Computed values

orthorhombic Y$_2$Mo$_3$O$_{12}$ (Pbcn) by r2SCAN → bulk modulus divided by modulus of rigidity 1.90, v$_l$ 4.13 km s⁻¹, S-wave velocity V$_S$ 2.30 km s⁻¹, average elastic wave velocity v$_m$ 2.56 km s⁻¹, characteristic Debye temperature Θ 277 K, amorphous limit of the lattice thermal conductivity 0.64 W/mK
NdAsS (Pnma) by r2SCAN (remark: metallic, and in good metals electrons carry most of the heat) → bulk modulus divided by modulus of rigidity 1.54, v$_l$ 5.02 km s⁻¹, S-wave velocity V$_S$ 2.96 km s⁻¹, average elastic wave velocity v$_m$ 3.28 km s⁻¹, characteristic Debye temperature Θ 345 K, amorphous limit of the lattice thermal conductivity 0.76 W/mK
Au1 Ga4 Y2 Zn3 (P$\bar{4}$m2) by r2SCAN (remark: metallic, and in good metals electrons carry most of the heat) → bulk modulus divided by modulus of rigidity 2.22, v$_l$ 4.36 km s⁻¹, S-wave velocity V$_S$ 2.32 km s⁻¹, average elastic wave velocity v$_m$ 2.59 km s⁻¹, characteristic Debye temperature Θ 293 K, amorphous limit of the lattice thermal conductivity 0.72 W/mK
Zr2FeAl3 (R-3m) by r2SCAN (remark: metallic, and in good metals electrons carry most of the heat) → bulk modulus divided by modulus of rigidity 1.43, v$_l$ 6.75 km s⁻¹, S-wave velocity V$_S$ 4.06 km s⁻¹, average elastic wave velocity v$_m$ 4.49 km s⁻¹, characteristic Debye temperature Θ 520 K, amorphous limit of the lattice thermal conductivity 1.3 W/mK
N4 O8 Zr7 (P1) by r2SCAN → bulk modulus divided by modulus of rigidity 2.43, v$_l$ 7.54 km s⁻¹, S-wave velocity V$_S$ 3.89 km s⁻¹, average elastic wave velocity v$_m$ 4.35 km s⁻¹, characteristic Debye temperature Θ 562 K, amorphous limit of the lattice thermal conductivity 1.6 W/mK
Ge1 O6 Sr1 Te1 (P312) by r2SCAN → bulk modulus divided by modulus of rigidity 1.99, v$_l$ 5.97 km s⁻¹, S-wave velocity V$_S$ 3.27 km s⁻¹, average elastic wave velocity v$_m$ 3.65 km s⁻¹, characteristic Debye temperature Θ 456 K, amorphous limit of the lattice thermal conductivity 1.2 W/mK
As1 Ge3 La8 Te4 (R$\bar{3}$m) by r²SCAN+rVV10 (remark: metallic, and in good metals electrons carry most of the heat) → bulk modulus divided by modulus of rigidity 1.69, v$_l$ 4.18 km s⁻¹, S-wave velocity V$_S$ 2.40 km s⁻¹, average elastic wave velocity v$_m$ 2.67 km s⁻¹, characteristic Debye temperature Θ 250 K, amorphous limit of the lattice thermal conductivity 0.49 W/mK
Pd4B (C2/c) by r2SCAN (remark: metallic, and in good metals electrons carry most of the heat) → bulk modulus divided by modulus of rigidity 4.44, v$_l$ 4.56 km s⁻¹, S-wave velocity V$_S$ 1.90 km s⁻¹, average elastic wave velocity v$_m$ 2.15 km s⁻¹, characteristic Debye temperature Θ 268 K, amorphous limit of the lattice thermal conductivity 0.82 W/mK